{"formula": "triclinic Hf7O15Sr", "sg": "P1, No. 1", "xc": "DFT-r2SCAN", "hole mass (at 6° from [111]) [m_e]": 4.7, "hole mass (at 9° from [11−1]) [m_e]": 6.0, "hole mass (at 8° from [1−10]) [m_e]": 14}
{"formula": "monoclinic CsI4K2Tl", "sg": "P2/m, No. 10", "xc": "r2SCAN+rVV10", "electron mass (along b) [m_e]": 0.40, "electron mass (at 6° from c) [m_e]": 0.57, "electron mass (at 6° from the normal to the bc plane) [m_e]": 1.9}
{"formula": "rhombohedral Br6Cs2MnNi", "sg": "R-3m, No. 166", "xc": "r2SCAN+U+rVV10", "nearest neighbours (Ni–Br) [Å]": 2.58, "nearest neighbours (Mn–Br) [Å]": 2.67, "nearest neighbours (Cs–Br) [Å]": 3.75}
{"formula": "orthorhombic I5PtRb2", "sg": "Cmmm, No. 65", "xc": "r2SCAN+rVV10", "plasma frequency [eV]": 2.25, "rms Fermi velocity [×10⁵ m/s]": 10.4, "resistivity times mean free path [×10⁻¹⁶ Ω m²]": 110, "lowest plasma frequency [eV]": 0.31, "highest plasma frequency [eV]": 3.87, "resistivity times mean free path along best axis [×10⁻¹⁶ Ω m²]": 38.3}
{"formula": "Cs3Nb2Cl9", "sg": "P63/mmc", "xc": "r2SCAN+rVV10", "mean electron mass [electron masses]": 32.00}
{"formula": "orthorhombic B3TaW", "sg": "Cmcm, No. 63", "xc": "DFT-r2SCAN", "field gradient Vzz (Ta) [×10²¹ V/m²]": 8.24, "field gradient's asymmetry (Ta)": 0.11, "quadrupole coupling size (Ta) [MHz]": 632, "highest NQR line (Ta) [MHz]": 135, "field gradient Vzz (W) [×10²¹ V/m²]": 9.00, "field gradient's asymmetry (W)": 0.95}
{"formula": "HfRhPt6", "sg": "P4/mmm", "xc": "DFT-r2SCAN", "interband ε2 (3 eV)": 17, "interband ε2 (5 eV)": 9.1}
{"formula": "monoclinic BRb3S3", "sg": "P2_1/c, No. 14", "xc": "r2SCAN+rVV10", "gap slope with pressure [meV/GPa]": -21.6, "calculated gap slope with log volume [eV]": 0.34, "calculated least direct gap slope with log volume [eV]": 0.47, "hydrostatic bulk modulus [GPa]": 15.7}
{"formula": "hexagonal C3InV4", "sg": "P6_3/mmc, No. 194", "xc": "DFT-r2SCAN", "volume [Å³ per atom]": 11.0}
{"formula": "orthorhombic LaPtY2", "sg": "Pnma, No. 62", "xc": "DFT-r2SCAN", "mean Bader basin volume (La) [Å³]": 29.9, "mean Bader basin volume (Y) [Å³]": 25.1, "mean Bader basin volume (Pt) [Å³]": 38.8}
{"formula": "orthorhombic calcium selenogallate", "sg": "Cccm, No. 66", "xc": "r2SCAN+rVV10", "electrons per atom (filled shells, Ga 4s)": 1.0, "band centre from the valence band top (filled shells, Ga 4s) [eV]": -6.76, "electrons per atom (filled shells, Ga 4p)": 1.7, "electrons per atom (filled shells, Se 4p)": 4.7, "band centre from the valence band top (filled shells, Se 4p) [eV]": -2.06}
{"formula": "monoclinic AlMg8Pd2", "sg": "C2/m, No. 12", "xc": "DFT-r2SCAN", "colour CIELAB (L*)": 94, "colour CIELAB (a*)": -1, "colour CIELAB (b*)": 1, "colour CIELAB (C*)": 1}